DFT results

Task: estimate the PBEsol result for trigonal WMo3S7Se [P3m1, No. 156] (biaxially strained by +1% in the (0001) plane).
Answer: directionally averaged hole effective mass (harmonic mean) 0.848 mₑ

Q: What does optB88-vdW give for rhombohedral NbMoN2 [R-3m, No. 166]?
A: The volume per atom is 11 Å^3/atom.

Task: estimate the PBE result for monoclinic Ba2SiN2Cl2 [C2/m, No. 12].
Answer: Debye temperature from elastic wave velocities 210.4 K

Q: What does SevenNet-l3i5 (machine-learned potential) give for trigonal Sc2AlN3 [P-3m1, No. 164]?
A: The lowest zone-center optical phonon frequency (negative if imaginary) is 142.3 cm-1.

Task: estimate the PBEsol result for tetragonal Li2HgSiTe4 [I-42m, No. 121].
Answer: elastic constant C33 35.19 GPa, elastic constant C44 8.36 GPa, νH 0.348, vL (polycrystal) 2.851 km s⁻¹, vt (polycrystal) 1.378 km s⁻¹ and Debye temperature from elastic wave velocities 149.0 K

Task: estimate the LDA (VWN) result for a sheet of WMoTe4.
Answer: N(E) within ~0.2 eV of EF 0.200 states/eV per atom

Q: What does MACE-MPA-0 (machine-learned potential) give for Sr2SnZrO6 [Pmm2] (at 8 GPa) (remark: doubtful)?
A: The volume per atom is 14 Å^3/atom.

Task: estimate the HSE06 result for an isolated sheet of aluminium nitride.
Answer: electron affinity 2.1 eV